HISS predicts that F on O's site in amorphous In-Ga-Zn oxide (In:Ga:Zn = 1:1:2) (at an O site originally bonded to Ga at 1.92 Å, Zn at 1.94 Å, Zn at 2.03 Å, In at 2.20 Å, Fermi level at the conduction band minimum, against ½F2 and ½O2) (remark: a learned potential made the glass; not checked against measurements; one site in one model) has a formation energy in charge state +1 of -0.16 eV. r2SCAN meta-GGA gives N on O's site in amorphous InGaZnO4 of low density (5.53 g/cm³) (at an O site originally bonded to Ga at 1.85 Å, Zn at 1.87 Å, Zn at 1.97 Å, Fermi level at the conduction band minimum, against ½N2 and ½O2) (remark: a learned potential made the glass; not checked against measurements, and a related check on crystals missed; one site in one model) a formation energy in charge state +1 of 5.10 eV. HSE06 hybrid DFT predicts that interstitial hydrogen near the interface between GeO2 and Ge(001) (0.8 Å into the amorphous GeO2 from interface 1, bonded to 1 O at charge +1, bonded to 1 O at charge -1, Fermi level at the VBM of Ge, against H2 molecules) (remark: one site in one model; not checked against measurements) has a defect formation energy in charge state +1 of -0.02 eV. RPBE//rev-vdW-DF2 predicts that SiHCl adsorbed on the (111) facet of CoSi2 with Si as the terminating layer (remark: the same calculation in rev-vdW-DF2 missed its lab check; some starts fell apart, so it may be short-lived) has a formation energy E_f with respect to gaseous SiH4, HCl and H2 of -1.17 eV.